{"formula": "Zr-Sc-Ag compound Zr3ScAg4", "sg": "No. 107", "xc": "GGA-PBEsol", "electronic density of states near the Fermi level (within about 0.2 eV) [states/eV per atom]": 0.624}
{"formula": "Ti-Nb-In compound TiNb6In", "sg": "No. 200", "xc": "LDA", "electronic density of states near the Fermi level (within about 0.2 eV) [states/eV per atom]": 1.243}
{"formula": "Hf-Pd-Pt compound Hf2PdPt3", "sg": "No. 99", "xc": "HSE", "electronic density of states near the Fermi level (within about 0.2 eV) [states/eV per atom]": 0.451}
{"formula": "γ-CuTi-type TiAg", "xc": "r²SCAN", "remark": "doubtful: the average over energy may be far from the value at the Fermi level itself, and can even change the other way", "electronic density of states near the Fermi level (within about 0.2 eV) [states/eV per atom]": 0.411}
{"formula": "Ta-Pt compound Ta5Pt", "sg": "No. 12", "case": "+1.5% (100) biaxial strain, out-of-plane dimension fixed", "xc": "HSE", "electronic density of states near the Fermi level (within about 0.2 eV) [states/eV per atom]": 0.512, "elastic strain energy [meV per atom]": 11.95, "⟨σ∥⟩ (tension positive) [GPa]": 7.023}
{"formula": "iron platinum fluoride FePtF6", "sg": "No. 148", "xc": "vdW-DF-cx", "electronic density of states near the Fermi level (within about 0.2 eV) [states/eV per atom]": 0.300, "electron spin polarization in an energy window around EF [%]": -99.98, "highest spin moment of any atom [μ_B]": 3.775}
{"formula": "ordered Hf0.5Zr1.5Pd", "sg": "No. 99", "xc": "r²SCAN", "electronic density of states near the Fermi level (within about 0.2 eV) [states/eV per atom]": 0.644, "direction-averaged Drude plasma frequency [eV]": 4.452, "ħω_p,ab [eV]": 4.657, "ħω_p,c [eV]": 4.010, "ρ × λ (directional average) [10⁻¹⁶ Ω m²]": 12.93, "basal-plane resistivity scaling figure of merit (ρ0λ) [10⁻¹⁶ Ω m²]": 12.05}
{"formula": "Sr-Pd-Al compound SrPdAl3", "sg": "No. 107", "case": "+1.12% [001]/[110] shear strain", "xc": "HSE", "electronic density of states near the Fermi level (within about 0.2 eV) [states/eV per atom]": 0.351, "elastic strain energy [meV per atom]": 0.203, "τ [GPa]": 0.352}
{"formula": "lead platinum oxide PbPtO4", "sg": "No. 65", "case": "in the SnPtO4 lattice", "xc": "GGA-PBEsol", "electronic density of states near the Fermi level (within about 0.2 eV) [states/eV per atom]": 0.117}
{"formula": "Ti-Rh compound TiRh7", "sg": "No. 225", "xc": "r²SCAN", "electronic density of states near the Fermi level (within about 0.2 eV) [states/eV per atom]": 0.838}
{"formula": "CoSiN2", "sg": "No. 194", "xc": "r²SCAN", "electronic density of states near the Fermi level (within about 0.2 eV) [states/eV per atom]": 0.725}
{"formula": "HfTi2In", "sg": "P4/mmm", "xc": "TM", "electronic density of states near the Fermi level (within about 0.2 eV) [states/eV per atom]": 0.994}
{"formula": "magnesium lanthanum palladium silicide MgLaPd2Si", "sg": "No. 119", "case": "in the MgLaPd2Ga lattice", "xc": "HSE", "electronic density of states near the Fermi level (within about 0.2 eV) [states/eV per atom]": 0.549}
{"formula": "TaTiSi2C4", "sg": "No. 156", "xc": "HSEsol", "electronic density of states near the Fermi level (within about 0.2 eV) [states/eV per atom]": 0.223, "Hill shear modulus [GPa]": 88.78, "Hill Young's modulus EH [GPa]": 234.1, "elastic stiffness constant C11 [GPa]": 389.8, "elastic stiffness constant C12 [GPa]": 129.7, "elastic stiffness constant C13 [GPa]": 126.1}
{"formula": "Ag-Zn-Al compound AgZn4Al2", "sg": "No. 12", "xc": "r²SCAN", "remark": "doubtful", "electronic density of states near the Fermi level (within about 0.2 eV) [states/eV per atom]": 0.327}
{"formula": "MgMnPt4Au2N2", "sg": "No. 139", "xc": "HISS", "remark": "not the ground state", "electronic density of states near the Fermi level (within about 0.2 eV) [states/eV per atom]": 0.190, "electron spin polarization in an energy window around EF [%]": 0.16, "highest spin moment of any atom [μ_B]": 3.704}
{"formula": "indium telluride In2Te", "sg": "No. 63", "xc": "MS0", "electronic density of states near the Fermi level (within about 0.2 eV) [states/eV per atom]": 0.394}
{"formula": "Ti3MnFe2", "sg": "P4/mmm", "case": "at 4 GPa", "xc": "GGA-PBEsol", "electronic density of states near the Fermi level (within about 0.2 eV) [states/eV per atom]": 0.609, "electron spin polarization in an energy window around EF [%]": -24.88, "highest spin moment of any atom [μ_B]": 0.358}
{"formula": "Cu-Au-Sn compound Cu3Au2Sn", "sg": "No. 12", "xc": "r²SCAN", "electronic density of states near the Fermi level (within about 0.2 eV) [states/eV per atom]": 0.283}
{"formula": "scandium platinum phosphide ScPt5P", "sg": "No. 123", "xc": "r2SCAN+rVV10", "electronic density of states near the Fermi level (within about 0.2 eV) [states/eV per atom]": 0.192}
{"formula": "NaCl-type ZrS", "xc": "MS0", "electronic density of states near the Fermi level (within about 0.2 eV) [states/eV per atom]": 0.648, "mean carrier speed at the Fermi energy [10⁵ m/s]": 8.323}
{"formula": "LiCu2Si", "sg": "Fm-3m", "xc": "r2SCAN-L", "electronic density of states near the Fermi level (within about 0.2 eV) [states/eV per atom]": 0.231, "mean carrier speed at the Fermi energy [10⁵ m/s]": 10.37}
{"formula": "Nb-W-Mo compound NbW2Mo", "sg": "No. 225", "xc": "HSE12s+SOC", "electronic density of states near the Fermi level (within about 0.2 eV) [states/eV per atom]": 0.340, "mean carrier speed at the Fermi energy [10⁵ m/s]": 7.996}
{"formula": "fluorite-type NiSi2", "xc": "HSE12s", "electronic density of states near the Fermi level (within about 0.2 eV) [states/eV per atom]": 0.244, "mean carrier speed at the Fermi energy [10⁵ m/s]": 7.697}